Computed values

HISS+SOC predicts that Hf4S5Te3 in Pm (+0.8% uniaxial strain along [100]) (remark: doubtful) has a computed energy band gap of 0.44 eV.